Relaxed structures from a DFT study of the step (O)2Hf(NEtMe)2* + H2O → (O)2Hf(NEtMe)(OH)* + HNEtMe (earlier: Hf(NEtMe)4 binds at O-H and loses NEtMe as HNEtMe, then the grafted group loses NEtMe as HNEtMe to another O-H) on amorphous SiO2 with 4.1 OH per nm²

They can include metastable forms, forms that only their symmetry keeps from distorting, and reference structures, such as a clean host or a free molecule. Many lattices were held, and may come from another functional. Learned potentials proposed many of the starting structures, and made any amorphous part.

A slab (6 C, 26 H, 1 Hf, 2 N, 60 O and 29 Si atoms), relaxed in r2SCAN+rVV10 with the first 34 atoms held:
124
Lattice="12.0481 0 0 -0.1842 12.0409 0 0 0 24" pbc="T T F"
H 6.495 8.504 4.75
H 5.891 4.253 4.939
H 1.397 2.37 4.971
H 11.44 11.547 4.986
O 0.269 11.59 5.368
O 0.771 2.226 5.683
O 8.161 3.645 5.842
H 10.634 4.226 5.962
Si 6.606 3.958 6.186
Si 6.571 8.685 6.199
Si 0.771 0.764 6.404
O 7.192 10.182 6.494
H 2.94 4.14 6.634
Si 9.444 3.98 6.777
O 7.549 7.546 6.842
O 5.076 8.57 6.836
O 5.941 2.668 6.898
O 2.237 0.405 6.96
O 6.488 5.182 7.231
O 9.145 0.083 7.454
O 11.695 0.874 7.534
O 9.067 5.368 7.56
O 3.884 10.753 7.625
O 9.703 2.679 7.701
Si 7.654 6.183 7.718
Si 7.948 10.878 7.75
Si 3.326 0.06 8.096
Si 10.2 1.178 8.051
Si 4.285 9.267 8.062
O 8.806 9.659 8.397
O 2.968 8.441 8.585
O 6.863 11.426 8.851
O 5.329 9.28 9.312
O 2.308 11.819 9.435
Si 3.034 4.288 8.068
O 3.047 5.886 8.173
O 4.467 1.164 8.407
Si 5.362 2.511 8.411
O 4.398 3.752 8.745
O 1.832 3.551 8.868
O 7.332 6.405 9.292
Si 2.856 7.005 9.288
O 6.53 2.602 9.535
O 10.351 1.103 9.651
O 1.388 6.745 9.932
Si 9.156 9.503 9.992
O 11.751 3.286 10.239
O 4.124 7.016 10.313
O 9.033 3.221 10.412
Si 1.319 3.287 10.384
O 9.012 7.971 10.442
O 10.594 10.087 10.381
Si 7.071 11.517 10.462
Si 10.444 2.416 10.604
Si 7.628 2.452 10.711
Si 7.69 7.074 10.714
Si 4.971 8.375 10.656
O 7.971 0.874 10.805
Si 1.98 0.253 10.889
O 8.076 10.334 10.866
O 1.945 1.892 10.97
O 0.299 11.79 11.148
O 1.746 4.556 11.332
O 6.405 7.937 11.253
Si 1.156 6.084 11.398
O 5.796 11.424 11.463
O 4.017 9.218 11.644
Si 11.351 10.653 11.696
O 8.049 6.055 11.916
O 11.69 6.028 11.979
O 2.708 11.536 11.997
O 10.64 1.971 12.126
O 7.164 2.853 12.208
O 0.074 9.36 12.298
O 1.89 7.185 12.356
Si 3.327 10.214 12.718
O 10.39 11.413 12.787
Si 1.062 8.375 13.135
Si 5.862 11.426 13.117
Si 10.321 0.918 13.311
Si 8.376 6.534 13.442
H 3.683 3.342 13.461
H 7.622 8.746 13.521
Si 7.366 1.993 13.592
Si 11.441 6.091 13.615
O 2.245 9.393 13.625
H 7.97 10.869 13.6
O 6.168 0.895 13.663
O 8.732 1.085 13.655
O 8.356 8.125 13.655
O 7.082 10.491 13.651
O 4.507 10.756 13.679
H 3.295 1.05 13.933
O 9.856 6.076 13.88
O 0.103 7.501 14.134
H 2.746 4.59 14.304
O 0.01 4.785 14.305
C 3.204 3.604 14.417
O 7.288 5.738 14.386
O 11.258 1.362 14.529
H 7.241 3.962 14.631
N 2.199 2.614 14.777
O 7.276 3.006 14.831
H 1.893 0.546 14.875
C 2.734 1.255 14.855
Hf 0.266 2.985 15.103
H 3.995 3.683 15.174
H 7.116 6.148 15.238
H 9.916 4.165 15.947
H 3.826 12.013 16.025
C 3.633 0.997 16.059
H 4.5 1.663 16.061
H 9.69 2.424 16.275
C 9.792 3.41 16.738
H 3.083 1.131 16.993
N 0.175 3.213 17.112
H 8.835 3.627 17.215
H 2.22 3.19 17.578
C 10.932 3.451 17.741
C 1.255 3.296 18.075
H 10.945 4.432 18.246
H 10.752 2.7 18.528
H 1.245 4.264 18.598
H 1.174 2.511 18.842

A slab (6 C, 26 H, 1 Hf, 2 N, 60 O and 29 Si atoms), relaxed in rev-vdW-DF2 with the first 34 atoms held:
124
Lattice="12.0481 0 0 -0.1842 12.0409 0 0 0 24" pbc="T T F"
H 6.495 8.504 4.75
H 5.891 4.253 4.939
H 1.397 2.37 4.971
H 11.44 11.547 4.986
O 0.269 11.59 5.368
O 0.771 2.226 5.683
O 8.161 3.645 5.842
H 10.634 4.226 5.962
Si 6.606 3.958 6.186
Si 6.571 8.685 6.199
Si 0.771 0.764 6.404
O 7.192 10.182 6.494
H 2.94 4.14 6.634
Si 9.444 3.98 6.777
O 7.549 7.546 6.842
O 5.076 8.57 6.836
O 5.941 2.668 6.898
O 2.237 0.405 6.96
O 6.488 5.182 7.231
O 9.145 0.083 7.454
O 11.695 0.874 7.534
O 9.067 5.368 7.56
O 3.884 10.753 7.625
O 9.703 2.679 7.701
Si 7.654 6.183 7.718
Si 7.948 10.878 7.75
Si 3.326 0.06 8.096
Si 10.2 1.178 8.051
Si 4.285 9.267 8.062
O 8.806 9.659 8.397
O 2.968 8.441 8.585
O 6.863 11.426 8.851
O 5.329 9.28 9.312
O 2.308 11.819 9.435
Si 3.014 4.282 8.071
O 2.965 5.89 8.168
O 4.471 1.169 8.428
Si 5.362 2.529 8.426
O 4.4 3.786 8.764
O 1.82 3.503 8.865
O 7.325 6.39 9.307
Si 2.829 7.007 9.309
O 6.535 2.628 9.556
O 10.353 1.1 9.667
O 1.357 6.787 9.989
Si 9.172 9.495 9.998
O 11.755 3.303 10.275
O 4.129 6.984 10.316
O 9.037 3.246 10.449
Si 1.334 3.28 10.408
O 10.62 10.089 10.384
O 9.044 7.949 10.451
Si 7.071 11.513 10.478
Si 10.447 2.416 10.638
Si 7.704 7.058 10.737
Si 4.972 8.36 10.666
O 7.97 0.88 10.842
Si 7.624 2.47 10.751
Si 2.005 0.246 10.915
O 8.086 10.323 10.887
O 1.978 1.893 11.016
O 0.315 11.788 11.198
O 1.787 4.56 11.348
O 6.415 7.937 11.282
Si 1.156 6.081 11.454
O 5.792 11.408 11.494
O 3.997 9.188 11.665
Si 11.357 10.639 11.733
O 8.064 6.041 11.957
O 2.748 11.541 12.034
O 11.684 5.998 12.05
O 10.654 1.971 12.171
O 7.149 2.878 12.256
O 0.065 9.326 12.336
O 1.907 7.159 12.443
Si 3.338 10.195 12.762
O 10.384 11.395 12.836
Si 1.058 8.359 13.209
Si 5.88 11.416 13.161
Si 10.328 0.914 13.367
H 3.712 3.221 13.518
Si 8.375 6.532 13.498
Si 7.355 2.008 13.649
H 7.691 8.79 13.582
O 6.15 0.899 13.713
O 8.727 1.083 13.716
Si 11.439 6.06 13.701
O 8.412 8.133 13.712
O 2.24 9.399 13.696
O 7.131 10.5 13.702
O 4.535 10.709 13.738
H 8.006 10.936 13.691
O 9.841 6.013 13.97
H 3.244 0.934 14.06
O 0.089 7.492 14.224
H 2.819 4.527 14.351
O 0.035 4.757 14.4
O 7.233 5.764 14.43
C 3.258 3.526 14.484
O 11.268 1.347 14.602
H 7.213 3.991 14.697
N 2.234 2.571 14.899
O 7.264 3.025 14.901
C 2.727 1.191 15.004
H 1.857 0.509 15.083
Hf 0.294 2.958 15.209
H 4.076 3.607 15.226
H 7.035 6.206 15.272
H 4.567 1.572 16.128
H 9.889 4.129 16.082
C 3.669 0.937 16.182
H 3.823 11.929 16.165
H 9.682 2.377 16.428
C 9.785 3.374 16.886
H 3.162 1.121 17.142
N 0.188 3.192 17.227
H 8.83 3.59 17.388
H 2.25 3.171 17.676
C 10.947 3.43 17.87
C 1.281 3.29 18.181
H 10.963 4.423 18.371
H 10.784 2.681 18.675
H 1.278 4.275 18.692
H 1.204 2.513 18.971

A slab (6 C, 26 H, 1 Hf, 2 N, 60 O and 29 Si atoms), relaxed in PBEsol with the first 34 atoms held:
124
Lattice="12.0481 0 0 -0.1842 12.0409 0 0 0 24" pbc="T T F"
H 6.495 8.504 4.75
H 5.891 4.253 4.939
H 1.397 2.37 4.971
H 11.44 11.547 4.986
O 0.269 11.59 5.368
O 0.771 2.226 5.683
O 8.161 3.645 5.842
H 10.634 4.226 5.962
Si 6.606 3.958 6.186
Si 6.571 8.685 6.199
Si 0.771 0.764 6.404
O 7.192 10.182 6.494
H 2.94 4.14 6.634
Si 9.444 3.98 6.777
O 7.549 7.546 6.842
O 5.076 8.57 6.836
O 5.941 2.668 6.898
O 2.237 0.405 6.96
O 6.488 5.182 7.231
O 9.145 0.083 7.454
O 11.695 0.874 7.534
O 9.067 5.368 7.56
O 3.884 10.753 7.625
O 9.703 2.679 7.701
Si 7.654 6.183 7.718
Si 7.948 10.878 7.75
Si 3.326 0.06 8.096
Si 10.2 1.178 8.051
Si 4.285 9.267 8.062
O 8.806 9.659 8.397
O 2.968 8.441 8.585
O 6.863 11.426 8.851
O 5.329 9.28 9.312
O 2.308 11.819 9.435
Si 3.017 4.284 8.079
O 2.986 5.891 8.174
O 4.47 1.168 8.41
Si 5.36 2.525 8.421
O 4.4 3.776 8.765
O 1.816 3.525 8.875
O 7.337 6.395 9.305
Si 2.836 7.008 9.311
O 6.527 2.609 9.554
O 10.36 1.096 9.661
O 1.367 6.772 9.987
Si 9.162 9.503 9.999
O 11.75 3.298 10.284
O 4.124 6.995 10.325
O 9.034 3.231 10.433
Si 1.326 3.284 10.411
O 9.039 7.959 10.449
O 10.604 10.092 10.404
Si 7.068 11.507 10.474
Si 10.442 2.407 10.632
Si 7.628 2.449 10.736
Si 7.699 7.074 10.732
Si 4.966 8.369 10.66
O 7.981 0.865 10.824
Si 1.997 0.249 10.907
O 8.071 10.315 10.888
O 1.963 1.891 11.003
O 0.314 11.779 11.18
O 6.407 7.94 11.27
O 1.783 4.553 11.357
Si 1.172 6.079 11.457
O 5.79 11.416 11.488
O 4.006 9.205 11.661
Si 11.361 10.641 11.737
O 8.063 6.074 11.96
O 2.739 11.552 12.029
O 11.71 5.994 12.068
O 10.633 1.959 12.162
O 7.157 2.854 12.238
O 0.071 9.329 12.333
O 1.924 7.17 12.427
Si 3.337 10.209 12.749
O 10.418 11.4 12.857
Si 1.073 8.364 13.192
Si 5.872 11.421 13.15
Si 10.322 0.914 13.365
Si 8.363 6.547 13.504
Si 7.362 1.991 13.63
H 7.629 8.823 13.617
O 6.147 0.898 13.71
O 8.715 1.038 13.695
H 3.69 3.16 13.716
Si 11.452 6.085 13.71
O 2.249 9.404 13.678
O 7.119 10.505 13.69
O 4.524 10.728 13.729
H 7.972 10.986 13.722
O 8.303 8.124 13.802
O 9.854 6.092 13.95
H 3.026 0.866 14.207
O 0.123 7.503 14.222
O 7.284 5.681 14.424
H 2.787 4.503 14.477
O -0.003 4.782 14.45
O 11.223 1.387 14.61
C 3.198 3.495 14.652
H 7.269 3.989 14.659
O 7.295 3.015 14.868
N 2.144 2.58 15.04
C 2.58 1.192 15.171
H 7.027 6.128 15.247
H 1.685 0.556 15.327
Hf 0.209 2.99 15.275
H 3.986 3.581 15.427
H 4.506 1.515 16.145
H 9.874 4.286 16.106
C 3.578 0.938 16.291
H 9.627 2.511 16.301
H 3.673 11.913 16.307
C 9.715 3.471 16.842
H 3.153 1.198 17.275
N 0.066 3.189 17.287
H 8.728 3.652 17.294
H 2.1 3.064 17.812
C 10.815 3.435 17.884
C 1.114 3.205 18.282
H 10.836 4.397 18.444
H 10.587 2.648 18.639
H 1.132 4.17 18.833
H 0.973 2.403 19.04

A slab (3 C, 19 H, 1 Hf, 1 N, 61 O and 29 Si atoms), relaxed in r2SCAN+rVV10 with the first 34 atoms held:
114
Lattice="12.0481 0 0 -0.1842 12.0409 0 0 0 23" pbc="T T F"
H 6.495 8.504 4.75
H 5.891 4.253 4.939
H 1.397 2.37 4.971
H 11.44 11.547 4.986
O 0.269 11.59 5.368
O 0.771 2.226 5.683
O 8.161 3.645 5.842
H 10.634 4.226 5.962
Si 6.606 3.958 6.186
Si 6.571 8.685 6.199
Si 0.771 0.764 6.404
O 7.192 10.182 6.494
H 2.94 4.14 6.634
Si 9.444 3.98 6.777
O 7.549 7.546 6.842
O 5.076 8.57 6.836
O 5.941 2.668 6.898
O 2.237 0.405 6.96
O 6.488 5.182 7.231
O 9.145 0.083 7.454
O 11.695 0.874 7.534
O 9.067 5.368 7.56
O 3.884 10.753 7.625
O 9.703 2.679 7.701
Si 7.654 6.183 7.718
Si 7.948 10.878 7.75
Si 3.326 0.06 8.096
Si 10.2 1.178 8.051
Si 4.285 9.267 8.062
O 8.806 9.659 8.397
O 2.968 8.441 8.585
O 6.863 11.426 8.851
O 5.329 9.28 9.312
O 2.308 11.819 9.435
Si 3.018 4.29 8.07
O 3.012 5.887 8.183
O 4.467 1.168 8.409
Si 5.359 2.519 8.416
O 4.388 3.758 8.737
O 1.82 3.553 8.877
O 7.343 6.406 9.295
Si 2.843 7.01 9.299
O 6.511 2.628 9.561
O 10.344 1.098 9.651
O 1.382 6.766 9.965
Si 9.167 9.499 9.989
O 11.735 3.282 10.25
O 4.121 7.014 10.312
O 9.025 3.218 10.434
Si 1.303 3.289 10.392
O 10.62 10.056 10.367
O 9.001 7.976 10.476
Si 7.078 11.512 10.459
Si 10.432 2.405 10.61
Si 7.614 2.456 10.735
Si 7.667 7.083 10.723
Si 4.956 8.382 10.651
O 7.954 0.879 10.787
Si 1.995 0.258 10.891
O 8.113 10.356 10.863
O 1.939 1.896 10.973
O 0.321 11.771 11.132
O 6.396 7.972 11.231
O 1.713 4.559 11.346
Si 1.148 6.095 11.428
O 5.809 11.389 11.463
O 3.983 9.227 11.618
Si 11.397 10.614 11.672
O 7.967 6.085 11.957
O 11.683 6.079 12.014
O 2.727 11.561 12.011
O 10.642 1.933 12.123
O 7.187 2.82 12.256
O 0.126 9.318 12.255
O 1.925 7.162 12.391
Si 3.338 10.223 12.715
O 10.463 11.358 12.795
Si 1.109 8.372 13.146
Si 5.883 11.386 13.115
Si 10.324 0.854 13.287
H 3.438 3.826 13.504
Si 8.184 6.535 13.517
O 8.722 0.921 13.564
Si 7.402 1.903 13.607
Si 11.315 6.251 13.619
O 2.263 9.411 13.635
O 7.139 10.483 13.631
O 6.165 0.854 13.665
H 3.229 1.455 13.736
H 7.394 8.762 13.706
O 4.533 10.716 13.679
H 7.979 10.963 13.65
O 9.77 6.648 13.764
O 7.39 7.833 13.998
O 0.16 7.535 14.174
C 2.884 3.953 14.445
H 2.344 4.903 14.387
O 11.632 4.868 14.371
O 11.181 1.37 14.539
O 7.552 5.379 14.498
H 1.853 0.761 14.592
C 2.623 1.542 14.65
N 1.959 2.847 14.646
H 7.52 3.787 14.766
O 7.449 2.817 14.911
Hf 0.024 3.075 15.091
H 6.921 5.762 15.114
H 3.614 4.036 15.26
H 3.916 0.282 15.829
C 3.503 1.293 15.868
H 4.347 1.985 15.907
H 2.923 1.396 16.79
O 11.884 3.173 17.001
H 0.332 3.188 17.817

A slab (3 C, 19 H, 1 Hf, 1 N, 61 O and 29 Si atoms), relaxed in rev-vdW-DF2 with the first 34 atoms held:
114
Lattice="12.0481 0 0 -0.1842 12.0409 0 0 0 23" pbc="T T F"
H 6.495 8.504 4.75
H 5.891 4.253 4.939
H 1.397 2.37 4.971
H 11.44 11.547 4.986
O 0.269 11.59 5.368
O 0.771 2.226 5.683
O 8.161 3.645 5.842
H 10.634 4.226 5.962
Si 6.606 3.958 6.186
Si 6.571 8.685 6.199
Si 0.771 0.764 6.404
O 7.192 10.182 6.494
H 2.94 4.14 6.634
Si 9.444 3.98 6.777
O 7.549 7.546 6.842
O 5.076 8.57 6.836
O 5.941 2.668 6.898
O 2.237 0.405 6.96
O 6.488 5.182 7.231
O 9.145 0.083 7.454
O 11.695 0.874 7.534
O 9.067 5.368 7.56
O 3.884 10.753 7.625
O 9.703 2.679 7.701
Si 7.654 6.183 7.718
Si 7.948 10.878 7.75
Si 3.326 0.06 8.096
Si 10.2 1.178 8.051
Si 4.285 9.267 8.062
O 8.806 9.659 8.397
O 2.968 8.441 8.585
O 6.863 11.426 8.851
O 5.329 9.28 9.312
O 2.308 11.819 9.435
Si 3 4.285 8.073
O 2.932 5.892 8.181
O 4.471 1.173 8.43
Si 5.36 2.536 8.432
O 4.391 3.792 8.758
O 1.809 3.509 8.874
O 7.334 6.39 9.311
Si 2.816 7.013 9.321
O 6.513 2.653 9.587
O 10.344 1.092 9.666
O 1.351 6.807 10.023
Si 9.182 9.488 9.996
O 11.736 3.301 10.277
O 4.123 6.985 10.318
Si 1.315 3.284 10.415
O 10.648 10.051 10.364
O 9.029 3.242 10.469
O 9.03 7.952 10.487
Si 7.079 11.507 10.475
Si 10.435 2.404 10.64
Si 7.676 7.067 10.747
Si 4.954 8.371 10.662
O 7.955 0.884 10.826
Si 7.61 2.473 10.777
Si 2.019 0.253 10.916
O 8.125 10.346 10.885
O 1.968 1.899 11.018
O 0.335 11.769 11.173
O 6.404 7.975 11.258
O 1.743 4.562 11.368
Si 1.145 6.095 11.487
O 5.804 11.374 11.492
O 3.958 9.202 11.638
Si 11.408 10.595 11.701
O 7.97 6.072 12.001
O 11.671 6.061 12.085
O 2.764 11.571 12.05
O 10.661 1.929 12.163
O 7.184 2.844 12.31
O 0.128 9.281 12.283
O 1.943 7.135 12.479
Si 3.349 10.211 12.759
O 10.462 11.33 12.838
Si 1.111 8.36 13.219
Si 5.903 11.378 13.158
Si 10.345 0.843 13.336
O 8.732 0.915 13.625
H 3.467 3.835 13.592
Si 8.153 6.537 13.577
O 6.157 0.858 13.715
Si 7.407 1.914 13.667
Si 11.305 6.236 13.705
O 2.261 9.422 13.706
O 7.186 10.492 13.677
O 4.561 10.676 13.735
H 8.016 11.01 13.719
H 7.405 8.798 13.771
H 3.274 1.453 13.853
O 9.747 6.625 13.862
O 7.356 7.851 14.048
O 0.148 7.536 14.264
O 11.642 4.85 14.467
H 2.39 4.919 14.517
O 11.221 1.348 14.594
C 2.929 3.958 14.554
O 7.469 5.387 14.557
H 1.879 0.755 14.701
C 2.658 1.538 14.771
N 2 2.851 14.769
H 7.492 3.809 14.846
O 7.465 2.823 14.989
Hf 0.049 3.056 15.191
H 6.82 5.795 15.156
H 3.685 4.03 15.36
H 3.951 0.254 15.946
C 3.53 1.27 15.998
H 4.377 1.971 16.061
H 2.936 1.354 16.923
O 11.875 3.135 17.11
H 0.338 3.151 17.929

A slab (3 C, 19 H, 1 Hf, 1 N, 61 O and 29 Si atoms), relaxed in PBEsol with the first 34 atoms held:
114
Lattice="12.0481 0 0 -0.1842 12.0409 0 0 0 23" pbc="T T F"
H 6.495 8.504 4.75
H 5.891 4.253 4.939
H 1.397 2.37 4.971
H 11.44 11.547 4.986
O 0.269 11.59 5.368
O 0.771 2.226 5.683
O 8.161 3.645 5.842
H 10.634 4.226 5.962
Si 6.606 3.958 6.186
Si 6.571 8.685 6.199
Si 0.771 0.764 6.404
O 7.192 10.182 6.494
H 2.94 4.14 6.634
Si 9.444 3.98 6.777
O 7.549 7.546 6.842
O 5.076 8.57 6.836
O 5.941 2.668 6.898
O 2.237 0.405 6.96
O 6.488 5.182 7.231
O 9.145 0.083 7.454
O 11.695 0.874 7.534
O 9.067 5.368 7.56
O 3.884 10.753 7.625
O 9.703 2.679 7.701
Si 7.654 6.183 7.718
Si 7.948 10.878 7.75
Si 3.326 0.06 8.096
Si 10.2 1.178 8.051
Si 4.285 9.267 8.062
O 8.806 9.659 8.397
O 2.968 8.441 8.585
O 6.863 11.426 8.851
O 5.329 9.28 9.312
O 2.308 11.819 9.435
Si 3.007 4.288 8.081
O 2.967 5.895 8.181
O 4.469 1.171 8.411
Si 5.359 2.53 8.425
O 4.392 3.78 8.761
O 1.807 3.537 8.887
O 7.342 6.393 9.308
Si 2.828 7.012 9.32
O 6.51 2.627 9.578
O 10.353 1.089 9.66
O 1.365 6.783 10.011
Si 9.172 9.494 9.996
O 11.733 3.295 10.286
O 4.12 6.996 10.329
O 9.025 3.228 10.45
Si 1.309 3.289 10.418
O 10.63 10.056 10.382
O 9.027 7.958 10.472
Si 7.077 11.5 10.473
Si 10.43 2.397 10.632
Si 7.676 7.08 10.739
Si 4.952 8.378 10.658
O 7.973 0.868 10.808
Si 7.616 2.449 10.756
Si 2.01 0.256 10.908
O 8.106 10.332 10.886
O 1.954 1.897 11.005
O 0.331 11.763 11.156
O 6.398 7.969 11.251
O 1.741 4.554 11.381
Si 1.16 6.091 11.481
O 5.806 11.388 11.494
O 3.976 9.221 11.637
Si 11.404 10.602 11.706
O 7.99 6.097 11.993
O 2.75 11.58 12.047
O 11.692 6.058 12.084
O 10.636 1.925 12.155
O 7.18 2.819 12.281
O 0.125 9.293 12.287
O 1.953 7.147 12.455
Si 3.348 10.225 12.748
O 10.481 11.343 12.85
Si 1.117 8.363 13.197
Si 5.896 11.388 13.155
Si 10.331 0.848 13.331
O 8.717 0.888 13.614
Si 7.409 1.911 13.645
Si 8.187 6.554 13.564
O 6.157 0.863 13.723
Si 11.34 6.23 13.702
O 2.268 9.421 13.686
O 7.172 10.498 13.681
O 4.548 10.701 13.73
H 7.981 11.054 13.742
H 7.434 8.83 13.772
O 9.779 6.589 13.861
H 3.532 3.629 14.041
O 7.427 7.878 14.051
H 3.125 1.252 14.326
O 0.168 7.539 14.252
O 11.695 4.853 14.47
O 7.484 5.402 14.527
O 11.176 1.376 14.597
H 7.505 3.848 14.77
H 2.4 4.806 14.768
O 7.498 2.857 14.933
C 2.899 3.834 14.929
N 1.92 2.78 15.116
H 6.838 5.818 15.123
H 1.687 0.702 15.21
C 2.506 1.447 15.228
Hf 11.999 3.069 15.271
H 3.571 3.945 15.804
H 3.735 0.199 16.499
C 3.355 1.234 16.474
H 4.232 1.903 16.491
O 11.537 3.189 17.134
H 2.765 1.409 17.39
H 11.952 3.177 18.007
